{"compound": "AlYO3", "space_group": "R32, rhombohedral", "system": "neutral hydrogen in an interstitial position, relative to the pure elements, supercell of 40 atoms", "method": "PBE", "remark": "doubtful: it includes the strain energy of another functional's geometry", "defect formation enthalpy ΔH_f [eV]": 2.31}
{"compound": "(010) AlCu2Ti3 surface", "space_group": "Pmmn, orthorhombic", "system": "12.5 Å thick", "method": "PET-OMat-S (machine-learned potential)", "surface energy γ [J m-2]": 1.93}
{"compound": "HfI4", "space_group": "P2/c", "method": "PBE+D3(BJ)", "average bond length from Hf to its 6 closest atoms [angstrom]": 2.852}
{"compound": "6R-CaSi2", "space_group": "R-3m, rhombohedral", "method": "LDA", "density of electronic states g(E) within roughly 0.4 eV on either side of the Fermi level [states/eV per atom]": 0.198}
{"compound": "olivine FeLiAsO4", "method": "WC", "remark": "not the ground state; doubtful: it includes the strain energy of another functional's geometry", "E_form [eV per atom]": -1.37}
{"compound": "Ga3InCd2S8", "space_group": "C2, monoclinic", "method": "PET-MAD-S 1.6 (machine-learned potential)", "transverse wave speed c_T in a polycrystalline solid [km/s]": 2.207, "Θ_D (elastic) [K]": 254.6}
{"compound": "HgSnCO", "space_group": "R3m", "method": "PBE", "lowest zone-center optical phonon frequency (negative if imaginary) [cm⁻¹]": 33.46}
{"compound": "(001) tetragonal scheelite VBiO4 surface", "system": "5.8 Å thick", "method": "PBEsol", "surface energy γ [J m-2]": 0.39}
{"compound": "WHfC", "space_group": "P3m1, trigonal", "system": "neutral carbon vacancy, 27 atoms per supercell", "method": "PBEsol", "average outward relaxation of the first-neighbor shell around the defect [angstrom]": 0.033, "largest displacement magnitude among host-lattice atoms [angstrom]": 0.076}
{"compound": "Zr2CN", "space_group": "R-3m, rhombohedral", "method": "PBEsol", "atomic volume [Å3/atom]": 12.3}
{"compound": "NbTaLi2O6", "space_group": "I4mm, tetragonal", "method": "PBE0@PBE", "calculated band gap [eV]": 4.58}
{"compound": "ZnCd5S3Se3", "space_group": "P3m1, trigonal", "system": "antimony atom occupying a sulfur lattice site (next to 4 Cd), site fraction 1/9", "method": "r2SCAN", "unit-cell parameter a [angstrom]": 4.195, "c lattice constant [angstrom]": 20.93, "average distance from the dopant site to its 4 nearest neighbors [angstrom]": 2.744, "lattice volume change on a per-atom basis [%]": 1.677}
{"compound": "ZnMgSe2", "space_group": "P3m1, trigonal", "method": "MACE-MPA-0 (machine-learned potential)", "lowest zone-center optical phonon frequency (negative if imaginary) [cm⁻¹]": 40.88}
{"compound": "TiPBr", "space_group": "Pmmn, orthorhombic", "method": "vdW-DF-cx", "remark": "doubtful: the average over energy may be far from the value at the Fermi level itself, and can even change the other way", "density of electronic states g(E) within roughly 0.4 eV on either side of the Fermi level [states/eV per atom]": 0.265}
{"compound": "strontianite (SrCO3)", "space_group": "Pnma, orthorhombic", "system": "(001) slab, 4.3 Å thick", "method": "MACE-MPA-0 (machine-learned potential)", "surface energy γ [J m-2]": 0.64}
{"compound": "GaTe", "space_group": "R3m", "system": "sheet, 3 layers", "method": "PBE+D3(BJ)", "reciprocal of the direction-averaged inverse hole effective mass [mₑ]": 1.045}
{"compound": "Ga2AlInO6", "space_group": "R3, rhombohedral", "method": "revPBE", "remark": "doubtful: it includes the strain energy of another functional's geometry", "E_form [eV per atom]": -1.83}
{"compound": "(100) VTiO4 surface", "space_group": "I-4m2, tetragonal", "system": "5.6 Å thick", "method": "r2SCAN", "remark": "doubtful: it includes the strain energy of another functional's geometry", "surface energy γ [J m-2]": 0.65}
{"compound": "AlSc3O6", "space_group": "R3, rhombohedral", "method": "PBE", "E_form [eV per atom]": -3.35}
{"compound": "Cs2AuCuO2", "space_group": "C2/m", "system": "(010) surface, 5.8 Å film", "method": "PBEsol", "surface energy γ [J m-2]": 0.19}
{"compound": "MoSi3C4", "space_group": "P3m1, trigonal", "method": "WC", "density of electronic states g(E) within roughly 0.2 eV on either side of the Fermi level [states/eV per atom]": 0.173}
{"compound": "Ta2Nb3Mo", "space_group": "P-3m1", "method": "PET-OMat-S (machine-learned potential)", "E_form [eV per atom]": -0.02}
{"compound": "(001) SnBa surface", "space_group": "Cmcm, orthorhombic", "system": "18.9 Å thick", "method": "PBE", "average nearest-neighbour interatomic distance [angstrom]": 3.308, "separation of the film's two opposite outermost atomic planes [angstrom]": 16.98, "closest atom–atom distance [angstrom]": 2.919}
{"compound": "NiCu2", "space_group": "Fm-3m", "system": "(110) surface, 5.6 Å film", "method": "r2SCAN", "surface energy γ [J m-2]": 1.49}
{"compound": "La2N2IBr", "system": "ultrathin sheet", "method": "PBEsol", "unit-cell parameter a [angstrom]": 3.886, "cell length b [angstrom]": 7.547, "average nearest-neighbour interatomic distance [angstrom]": 2.290, "vertical distance between the top and bottom atoms [angstrom]": 6.801, "avg. NN distance (N) [angstrom]": 1.384}
{"compound": "Cs2SnCl6", "space_group": "Fm-3m", "system": "(111) surface, 17.3 Å film", "method": "LDA", "CBM depth below vacuum [eV]": 4.45}
{"compound": "GaSc3O6", "space_group": "R-3", "system": "neutral Sc vacancy (site 1 of 2), 40-atom cell", "method": "r2SCAN", "average outward relaxation of the first-neighbor shell around the defect [angstrom]": 0.100, "largest displacement magnitude among host-lattice atoms [angstrom]": 0.289}
{"compound": "Pd7Ga3", "space_group": "C2/m", "system": "(010) surface, 4.1 Å film", "method": "PBE", "calculated band gap [eV]": 0.00}
{"compound": "(11-20) L11 CuNi surface", "system": "8.6 Å thick", "method": "EAM (force field)", "surface energy γ [J m-2]": 2.78}
{"compound": "SnGeSb2Te5", "space_group": "Cm", "method": "r2SCAN", "closest atom–atom distance [angstrom]": 2.763}
{"compound": "Mn3Ta3Sb2", "space_group": "Pmm2, orthorhombic", "system": "neutral manganese-on-antimony antisite defect (site 1 of 2), relative to the pure elements, supercell of 32 atoms", "method": "MACE-MPA-0 (machine-learned potential)", "defect formation enthalpy ΔH_f [eV]": 0.39}
{"compound": "ThTe3", "space_group": "P21/m", "system": "sheet, 1 layer", "method": "r2SCAN+rVV10", "remark": "doubtful: it includes the strain energy of another functional's geometry", "E_form [eV per atom]": -1.08}